Simulation summary

orthorhombic Mo4IrPt2Ag (space group #25) | r2SCAN+rVV10 | mean density of states in a window of roughly ±0.2 eV centred on EF 0.616 states/eV per atom
tetragonal Pb2ZrRuO6 (space group #87) | optB88-vdW | mean density of states in a window of roughly ±0.2 eV centred on EF 0.306 states/eV per atom | spin polarization P close to the Fermi level -88.66 % | maximum local spin moment 1.322 μ_B
trigonal ordered ZrS1.5Te0.5 (space group #156) | vdW-DF-C09 | mean density of states in a window of roughly ±0.2 eV centred on EF 0.217 states/eV per atom
monoclinic Hf4PtZn (space group #12), on the lattice of Hf4PtCd | TPSS | mean density of states in a window of roughly ±0.2 eV centred on EF 0.643 states/eV per atom
MnRhNiSi (space group F-43m) | RPBE | mean density of states in a window of roughly ±0.2 eV centred on EF 0.785 states/eV per atom | mean Fermi velocity ⟨vF⟩ 3.636 10⁵ m/s | spin polarization P close to the Fermi level -34.58 % | maximum local spin moment 3.699 μ_B
NbWO4 (space group P-6m2), +0.5% biaxial strain in the (0001) plane | PBE+D3(BJ) | mean density of states in a window of roughly ±0.2 eV centred on EF 0.433 states/eV per atom | strain energy per atom 1.111 meV per atom | average of the two in-plane principal stresses (tension taken as positive) 3.034 GPa
tetragonal BaIn4 (space group #139) | WC | mean density of states in a window of roughly ±0.2 eV centred on EF 0.258 states/eV per atom
cubic PbGe (space group #216) | PBE | mean density of states in a window of roughly ±0.2 eV centred on EF 0.166 states/eV per atom | mean Fermi velocity ⟨vF⟩ 8.121 10⁵ m/s
tetragonal ordered PdSi0.25Ge0.75 (space group #107), -2.4% uniaxial strain along [100], other dimensions held | PBE+rVV10L | mean density of states in a window of roughly ±0.2 eV centred on EF 0.261 states/eV per atom | strain energy per atom 7.268 meV per atom | uniaxial stress (tension positive) -6.442 GPa
WMo2 (space group P-3m1), +3.6% biaxial strain in the (0001) plane, other dimensions held | r²SCAN | mean density of states in a window of roughly ±0.2 eV centred on EF 0.529 states/eV per atom | mean Fermi velocity ⟨vF⟩ 7.324 10⁵ m/s | strain energy per atom 76.38 meV per atom | average of the two in-plane principal stresses (tension taken as positive) 20.00 GPa
Sc2CoSiP4 (space group P-6m2) | TPSS | mean density of states in a window of roughly ±0.2 eV centred on EF 0.786 states/eV per atom
PtCo3Ge2Si2 (space group Pm) | TPSS | mean density of states in a window of roughly ±0.2 eV centred on EF 0.388 states/eV per atom